Simulation summary

[r2SCAN+rVV10] C₁₀H₆Cd₂O₁₀ in C2/c, no. 15: electron m* at 21° relative to [10−1] = 1.9 m_0, electron m* at 21° relative to [101] = 6.8 m_0, electron mass parallel to the b-axis = 7.3 m_0
[r2SCAN shifted to the HSE06 gap] Rb2MgHf2O6 in R-3: lowest photon energy with direct absorption coefficient α_dir ≥ 1 μm⁻¹ = 5.70 eV, calculated onset–gap separation (E_onset − E_gap) = 0.03 eV, lowest photon energy with direct absorption coefficient α_dir ≥ 10 μm⁻¹ = 6.48 eV, α at 589 nm (direct transitions only) = 0.00 per μm, theoretical maximum power conversion efficiency of a 0.5 μm thick solar cell from direct absorption = 0.0 %
[r²SCAN] Fe₃GeC in Cmcm, no. 63: shortest Fe–C distance = 1.90 Å, shortest Fe–Ge distance = 2.46 Å
[r²SCAN] La2Rh4ZnSb3 in P-4m2: magnitude of e²qQ/h at the Zn site = 7.49 MHz, highest ν_NQR(Zn) = 2.25 MHz